Calculated properties

r²SCAN + spin-orbit coupling gives orthorhombic rubidium phosphide Rb<sub>2</sub>P<sub>3</sub> in Fddd a valence-band spin splitting of 0.00 meV, a coefficient α of the SOC-induced valence-band spin splitting of 0.00 eV Å, a spin-splitting energy ΔE (CB) of 0.00 meV and a conduction-band spin-splitting constant α of 0.00 eV Å.
r²SCAN predicts that tetragonal V<sub>8</sub>W intermetallic in I4/mmm has a calculated band gap in the presence of spin-orbit coupling of 0.00 eV.
r²SCAN gives Yb2YSbO6 in P21/c a Fermi-level density of states of 0.23 per eV per atom.
r²SCAN gives tetragonal barium gold tin germanide Ba<sub>2</sub>Au<sub>4</sub>Sn<sub>3</sub>Ge in P-4m2 a reflectivity for light of wavelength 450 nm of 47 %, a reflectivity for light of wavelength 550 nm of 53 %, a reflectivity for light of wavelength 633 nm of 56 % and a reflectivity for light of wavelength 650 nm of 56 %.